tausonite (SrTiO₃), sodium on the titanium site (Na_Ti) | DD-RSH-CAM | displacement of the Na atom from the lattice site (charge +1): 0.18 Å